First-principles data

monoclinic MgTiO3(001) surface [C2/m], 19.1 Å film by r2SCAN -> surface formation energy 0.71 J/m2
tetragonal ordered AlP0.75As0.25 [P-4m2], neutral P vacancy (V_P) (site 2 of 2), under +1.5% of biaxial strain in the (001) plane, 32-atom cell by HSE03 -> computed highest occupied to lowest unoccupied eigenvalue gap 0.000 eV, maximum site-projected spin moment 0.051 μ_B